With HSE06 on r2SCAN geometries, we obtain for an In atom (bonded to 5 O; 3.60 Å from the defect) at an O vacancy holding one H (charge +1; as H on metal; the missing O was bonded to 2 Ga and 1 Zn; nearest metals Zn at 2.0 Å, Ga at 2.5 Å, Ga at 3.3 Å, In at 3.6 Å and In at 3.7 Å) in low-density amorphous InGaZnO$_4$ (4.75 g/cm³) (remark: such values missed their lab check, which had only other elements; a learned potential made the glass; includes a lasting rearrangement of the glass) a ¹¹⁵In NMR quadrupolar coupling parameter C_Q of 92 MHz. Calculations on regular network Zn-O bond near the interface of a-InGa$_3$Zn$_2$O$_8$ with an a-HfO$_2$ overlayer (0.2 Å into the amorphous InGa3Zn2O8 from interface 2, total charge 0, reaction: Zn-O + H2 → Zn-H + H-O) with r2SCAN+rVV10 + transition-state theory with a kT/h prefactor (remark: one path at one site in one model; not checked against measurements) yield a log10(k$_{rev}$/s⁻¹) with zero-point energy correction at 125 °C of 5.3 and a log10(k$_{rev}$/s⁻¹) with zero-point energy correction at 400 °C of 8.6. Calculations on the reaction CpH* → (Cp)* + H* on Ni-terminated δ-Ni2Si(100) (axes b < a < c) with optB88-vdW//rev-vdW-DF2 (remark: not checked against measurements) yield a reaction energy at infinite separation of the adsorbed species of 0.43 eV. With rev-vdW-DF2//r2SCAN+rVV10, we obtain for adsorbed SiHCl$_3$ on β-Si$_3$N$_4$(0001) with surface densities of 6.0 nm⁻² NH$_2$ and 6.0 nm⁻² NH (coverage 0.67 per nm², intact) (remark: not checked against measurements) an E$_{slab}$+ads − E$_{slab}$ − E$_{ads}$,free of -0.51 eV.